Calculated properties

Compound  Space group  Case  lab value  Theory  Remark  Result
V<sub>4</sub>WCr  P4/mmm, tetragonal  -  -  r2SCAN  -  near-Fermi-level density of states (DOS, window half-width ≈ 0.2 eV) 1.212 states/eV per atom
Ba<sub>5</sub>N<sub>2</sub>S<sub>2</sub>  C2/m, monoclinic  -  -  PBEsol  doubtful  mean electronic dielectric constant ε<sub>∞</sub> 7.016; zero-frequency electronic refractive index (directional average) 2.649
MgIrRhAl  F-43m, cubic  -  -  rev-vdW-DF2  without LO-TO splitting  maximum zone-center phonon frequency (no LO-TO splitting) 351 cm⁻¹
NbAu<sub>4</sub>  I4/m, tetragonal  -  -  PET-OMat-S (machine-learned potential)  -  G<sub>H</sub> 32.25 GPa; E<sub>VRH</sub> 90.20 GPa; second-order elastic constant C<sub>11</sub> 176.5 GPa; second-order elastic constant C<sub>12</sub> 128.3 GPa; second-order elastic constant C<sub>13</sub> 137.5 GPa; second-order elastic constant C<sub>33</sub> 175.1 GPa
rocksalt ZrN  Fm-3m, cubic  ε<sub>biax</sub> = +1.6% in the (110) plane  unstrained ZrN (Fm-3m): resistivity = 21.1 μΩ cm (298 K)  PBEsol  -  resistivity ρ at 300 K 12.5 μΩ·cm
Ta3Nb3Ir2  Pmm2  -  -  r2SCAN  -  atomic volume 17.0 Å³/atom
ordered GaP<sub>0.6</sub>Sb<sub>0.4</sub>  R3m, rhombohedral  -  -  r2SCAN  -  atomic volume 23.5 Å³/atom
AlPS<sub>4</sub>  I-4, tetragonal  ε<sub>biax</sub> = -2% in the (001) plane  -  r2SCAN  -  strain energy E<sub>s</sub> 1.484 meV atom⁻¹; mean in-plane stress σ<sub>∥</sub> (positive = tensile) -0.476 GPa
MgCd<sub>2</sub>S<sub>2</sub>Te  P3m1, trigonal  -  -  PBEsol  doubtful: the gap is so narrow that the bands may be inverted  CBM effective mass 0.10 m_0
InAl<sub>7</sub>N<sub>5</sub>AsP<sub>2</sub>  Pm, monoclinic  -1% [010] uniaxial strain  -  r2SCAN  without LO-TO splitting  maximum zone-center phonon frequency (no LO-TO splitting) 726 cm⁻¹
MgMoRh2  P4/mmm  -  -  TM  doubtful  mean carrier speed at the Fermi energy 4.909 10⁵ m/s
Cd<sub>4</sub>HgZnTe<sub>6</sub>  P3m1, trigonal  -  -  SevenNet-l3i5 (machine-learned potential)  -  E<sub>form</sub> -0.41 eV per atom
NbRh2Zn  I4/mmm  -  -  LDA  -  near-Fermi-level density of states (DOS, window half-width ≈ 0.2 eV) 0.378 states/eV per atom; mean carrier speed at the Fermi energy 5.572 10⁵ m/s
CuAgAl<sub>2</sub>Te<sub>4</sub>  I-4, tetragonal  -  -  PET-OMAD-S (machine-learned potential)  -  v<sub>t</sub> (polycrystal) 1.886 km s⁻¹; elastic Debye temperature θ<sub>D</sub> 206.4 K
In<sub>7</sub>P<sub>2</sub>As<sub>4</sub>Sb  R3m, rhombohedral  -  -  MGGAC  -  calculated minimum direct band gap 0.284 eV
rutile-type CaBr<sub>2</sub>  P4<sub>2</sub>/mnm, tetragonal  -  -  GLLB-SC  -  calculated band gap E<sub>g</sub> 7.99 eV
Y<sub>3</sub>AlN  Pm-3m, cubic  -  -  PBEsol  -  E<sub>form</sub> -1.03 eV per atom
SbTaO<sub>4</sub>  Cmc2<sub>1</sub>, orthorhombic  -  -  r²SCAN+D3(BJ)-ATM  -  CBM effective mass 1.35 m_0
ZrAuZnSn  Pmmm, orthorhombic  -  -  PBEsol  without LO-TO splitting  maximum zone-center phonon frequency (no LO-TO splitting) 221 cm⁻¹
Co<sub>2</sub>VSi<sub>2</sub>  I4/mmm, tetragonal  -  -  PET-OMat-S (machine-learned potential)  -  G<sub>H</sub> 61.18 GPa; E<sub>VRH</sub> 165.5 GPa; second-order elastic constant C<sub>11</sub> 254.9 GPa; second-order elastic constant C<sub>12</sub> 167.7 GPa; second-order elastic constant C<sub>13</sub> 132.2 GPa; second-order elastic constant C<sub>33</sub> 315.9 GPa
HfAuZnIn  F-43m, cubic  -  -  r2SCAN  -  near-Fermi-level density of states (DOS, window half-width ≈ 0.2 eV) 0.286 states/eV per atom; intraband plasma frequency ω<sub>p</sub> (isotropic average) 3.825 eV; directionally averaged resistivity–mean free path product 22.00 10⁻¹⁶ Ω m²
CuNi<sub>3</sub>In<sub>4</sub>  Im-3m, cubic  -  -  HSE12  -  near-Fermi-level density of states (DOS, window half-width ≈ 0.2 eV) 0.203 states/eV per atom
BaPb<sub>3</sub>Se<sub>4</sub>  Cmmm, orthorhombic  -  -  DD-RSH-CAM+SOC  -  calculated band gap E<sub>g</sub> 0.57 eV
TiN  P6<sub>3</sub>/mmc, hexagonal  initially NiAs-type  -  LDA  -  near-Fermi-level density of states (DOS, window half-width ≈ 0.2 eV) 0.447 states/eV per atom; mean carrier speed at the Fermi energy 4.014 10⁵ m/s